Computed values

Crystal & Symmetry & Case & Method & Remark & Formation energy [eV] \\
\hline
Ga₄AlAs₅ & #119 & neutral Ga-on-Al antisite, 50-atom cell, from the pure elements & DFT (r2SCAN) & - & 0.34 \\
Tl₂SnO₃ & #62 & neutral Tl-site vacancy (4-fold site), 48-atom cell, from the pure elements & DFT (r2SCAN) & - & 1.67 \\
Sn₄S₃Se₄Te & #160 & neutral native Se interstitial, 24-atom cell, from the pure elements & PET-MAD-S 1.6 (machine-learned potential) & - & 1.24 \\
TiCuSb & #139 & neutral Ti-site vacancy, 30-atom cell, from the pure elements & BEEF-vdW & doubtful: it includes the strain energy of another functional's geometry & 0.20 \\
InGa₃Al₂As₆ & #6 & neutral In-on-Ga antisite (site 1 of 3), 48-atom cell, from the pure elements & SCAN & doubtful: it includes the strain energy of another functional's geometry & 0.08 \\
SrCa₃Ag₄ & #25 & neutral Sr-site vacancy, 32-atom cell, from the pure elements & r2SCAN+SOC & doubtful: it includes the strain energy of another functional's geometry & 2.01 \\
SrCaRu₂Ge₂ & #99 & neutral native Ru interstitial, 24-atom cell, from the pure elements & DFT (r2SCAN) & - & 2.70 \\
Ga₂Al₃Sb₅ & #119 & neutral Sb-site vacancy (next to 4 Ga), 30-atom cell, from the pure elements & MACE-MPA-0 (machine-learned potential) & - & 2.42 \\
SrAuBi & P63mc & neutral Au vacancy, 24-atom cell, from the pure elements & r2SCAN-L & doubtful: it includes the strain energy of another functional's geometry & 0.34 \\
Ti₃PtSe₆ & #148 & neutral Ti-site vacancy (site 2 of 2), 30-atom cell, from the pure elements & r2SCAN+SOC & doubtful: it includes the strain energy of another functional's geometry & 3.73 \\
Hf2Zr5C7 & R-3m & neutral Zr vacancy (site 3 of 3), 42-atom cell, from the pure elements & DFT (PBEsol) & - & 9.73 \\
Ta₅W & #65 & neutral Ta-site vacancy (next to 12 Ta and 2 W), 24-atom cell, Ta-rich & r2SCAN+SOC & doubtful: it includes the strain energy of another functional's geometry & 3.63 \\
Ba₂Fe₂OS₂F₂ & #139 & neutral O-site vacancy, 36-atom cell, from the pure elements & WC & doubtful: it includes the strain energy of another functional's geometry & 3.71 \\
Zn₇S₅SeTe & #160 & neutral S-site vacancy (site 5 of 5), 42-atom cell, from the pure elements & DFT-LDA & doubtful: it includes the strain energy of another functional's geometry & 4.23 \\
Ga₄Al₂P₃Sb₃ & #156 & neutral Ga-on-Al antisite (next to 3 P and 1 Sb), 36-atom cell, from the pure elements & DFT (PBEsol) & - & 0.29 \\
Al₃PAsSb & #1 & neutral Al-site vacancy (site 2 of 6), 48-atom cell, from the pure elements & hybrid DFT (HSE06) & doubtful: it includes the strain energy of another functional's geometry & 3.92 \\